DFT results

- 4H-silicon carbide, Si-site Cu, 4H polytype, charge -2, spin 1/2, on the hexagonal site of Si, about Cs symmetry, nucleus: C with 3 Si at 1.82 to 1.85 Å and 1 Cu at 2.01 Å, 2.01 Å from the atom with the most spin, mean of 2 alike: DD-PBE0 on HSE06 geometries isotropic ¹³C hyperfine coupling a 38.9 MHz, axial ¹³C hyperfine coupling b (A∥ = a + 2b) 18.8 MHz, net spin on the atom (in its Voronoi cell) 0.190 electrons